{"formula": "ferroelectric orthorhombic HfO₂", "case": "vacancy–titanium defect pair (VO–TiHf), charge +1, spin 1/2, on the O site with 4 Hf at a mean 2.18 Å, about C1 symmetry, nucleus: Ti with 6 O at 1.91 to 2.30 Å, part of the defect and with the most spin", "xc": "r2SCAN on HSE06 geometries", "remark": "not checked against measurements; the electron may be partly the host's own", "e²qQ/h of ⁴⁷Ti [MHz]": -7.86}